First-principles data

Crystal & Space group & System & Functional & Remark & Magnetization M [μB per atom] \\
\hline
IrAlO4 & Pmmm & Pmmm order with 50% unlike pairs & r2SCAN-L & - & 0.00 \\
magnesium manganese tungsten oxide (Mg2MnWO6) & P21/c & spins alternating (001) planes & N12-SX & - & 0.00 \\
gadolinium niobium oxide (Gd3NbO7) & C2221 & - & PBEsol+SOC & - & 1.90 \\
Cu4FeSi2S7 & C2 & - & mBJ & not the ground state & 0.29 \\
BiBrNdO4Sb & I4/mmm & - & HSE06 & - & 0.38 \\
FePd2Cu intermetallic & I4/mmm & spins up-down-up-down & LDA & - & 0.00 \\
Fe4Pt & I4/m & spins up-up-down & LDA & - & 0.40 \\
lithium holmium oxide (LiHoO2) & R-3m & - & HSE06 & - & 1.00 \\
PtV2SnS8 & P2/m & - & BEEF-vdW & doubtful: it relaxed to a cell whose proportions differ from the given one's by over 8% & 0.15 \\
rubidium manganese oxide (Rb3MnO4) & I-42m & at 0.5 GPa & PBEsol & - & 0.25 \\
NaFeH3 & P63/mmc & spins 90° spiral & LDA & - & 0.00 \\
FeAl & Pm-3m & +1.5% shear strain between [001] and [110] & HSE06 & doubtful: the cells may be in different spin or electronic states, so their differences needn't come from the stated change & 0.47 \\
CaCu5-type LaNi5 & P6/mmm & +1.12% shear strain between [0001] and [11-20] & PBEsol & - & 0.21 \\
titanium scandium bromide (TiScBr6) & R-3 & - & MVS & - & 0.12 \\
barium copper oxide (BaCu3O4) & Cmmm & - & r2SCAN-L & doubtful & 0.12 \\
O8RhSSe & Cm & at 4 GPa & HSE06+D3(BJ) & - & 0.09 \\
Mg2MoInO6 & R3 & - & PBEsol+SOC & - & 0.10 \\
Fe2Rh5Pd intermetallic & I4/mmm & - & PBEsol & - & 0.00 \\
MgCrRh2 intermetallic & P4/mmm & - & r2SCAN-L & - & 0.59 \\
Mg2MnN3 & P-1 & -1% uniaxial strain along [001] & r²SCAN & - & 0.00 \\
Gd3Ni3AlGa2 & Amm2 & - & PBEsol & - & 2.37 \\
Ta2TiWCo8 intermetallic & P-4m2 & - & PBEsol+SOC & doubtful: the result may owe much to the strain of another method's geometry & 0.30 \\
barium cobalt germanide (BaCo2Ge) & P63/mmc & - & PBEsol+SOC & - & 0.55 \\
rhombohedral perovskite lanthanum chromite & - & - & PBEsol & - & 0.00 \\